DFT results

At the r2SCAN meta-GGA level, TaHf2MnN5 (No. 12) shows a maximum local moment m_max of 3.70 μB, a net magnetization of 0.00 T and a FM stabilisation energy against the most favourable competing order of -171 meV per magnetic atom.
According to HSE06 hybrid DFT, CaCuSeF (P4/nmm) has a calculated Eg (direct) of 2.52 eV.
At the r2SCAN meta-GGA level, Ta3VMn8 (P3m1) (remark: the magnetic order is undecided) shows a magnetic moment of 0.00 μB per atom.
According to r2SCAN+rVV10, NiScAs (No. 216) has a density of 6.16 g/cc, an E_hull (compound itself excluded from the hull) of 19 meV atom⁻¹ and a cohesive energy of 5.15 eV atom⁻¹.
According to r2SCAN meta-GGA, Ga3Mn (No. 136) has a magnetic moment of 0.00 μB per atom.
At the DFT (PBEsol) level, PdNi2Co2As (No. 63) shows a bulk modulus of 202 GPa.
At the r2SCAN meta-GGA level, Co2W5Ti3 (No. 123) shows a bulk modulus of 214 GPa.
At the derived from the RPA on the volume (on r2SCAN's orbitals) level, β-palladium monohydride shows a density (RPA) of 10.44 g/cc.
At the r2SCAN+rVV10 level, ScMgSbO5 (No. 14) shows a formation enthalpy of -2.71 eV atom⁻¹.
According to r2SCAN+DMFT at 600 K with U = 6.2 eV and a fixed double counting, paramagnetic, MgFe2Ni3Sb3 (Imm2) (u: 6.2, double counting: fixed, bands: r2scan, kelvin: 600) has an energy gap from paramagnetic DMFT of 0.0 eV, a largest screened local moment along one axis from paramagnetic DMFT of 2.70 μB and a largest instantaneous local magnetic moment along one axis from DMFT of 2.87 μB.
According to r2SCAN meta-GGA, the (301) surface of Ni8Pd (I4/mmm) has a surface formation energy of 1.97 J/m².
According to r2SCAN meta-GGA, Mn6TaTi (No. 25) has a magnetic moment of 0.00 μB per atom.
According to r2SCAN+rVV10, HgPdSe2 (P42/mmc) has a density of 7.70 g/cc, an E_hull (compound itself excluded from the hull) of 172 meV atom⁻¹, a cohesive energy of 2.80 eV atom⁻¹ and an electronic DOS g(EF) of 0.18 per eV per atom.
According to r2SCAN meta-GGA, IrMn3H (No. 115) has a maximum local moment m_max of 3.27 μB, a net magnetization of 0.00 T, an absolute spin polarisation at the Fermi level of 0.00 % and a FM stabilisation energy against the most favourable competing order of -346 meV per magnetic atom.
According to r2SCAN meta-GGA, Al3Pt2V (No. 166) has a formation enthalpy of -0.92 eV atom⁻¹.
According to r2SCAN+rVV10, Sn2In3As3 (No. 160) has a bulk modulus of 54 GPa.
According to r2SCAN+rVV10, NbBi3O5 (No. 2) has a density of 8.23 g/cc, an E_hull (compound itself excluded from the hull) of 51 meV atom⁻¹ and a cohesive energy of 4.96 eV atom⁻¹.
At the r2SCAN+rVV10 level, the (001) surface plane of MgSb2S4 (No. 36) shows a surface formation energy of 0.18 J/m².
According to r2SCAN meta-GGA, AlPO4 (Imma) has a shear modulus of 96 GPa and a Young's modulus of 245 GPa. In the lab, AlPO4 (α-quartz type, P3121) shows a shear modulus of 33.02 GPa (298 K, Hill average from single-crystal constants, ultrasonic pulse).
At the r2SCAN meta-GGA level, the (11-22) surface plane of silver gallium disulfide (No. 194) (remark: perhaps lowered by a distortion) shows a surface formation energy of 0.25 J/m².
At the r2SCAN+rVV10 level, Ba4Sb2S (No. 122) shows a volume per atom of 38.0 Å³ per atom.
According to r2SCAN+rVV10, Sc2Te2Se (No. 43) has a formation enthalpy of -1.60 eV atom⁻¹.
At the the RPA on the spins' coupling (on r2SCAN+U's orbitals) level, Ni2P2O7 (C2/m) (remark: too small to rank the orders) shows a RPA energy difference ΔE = E(AFM) − E(FM) of -3 meV per magnetic atom.
At the r2SCAN+rVV10 level, WSe5 (No. 160) shows a calculated bandgap energy of 0.44 eV.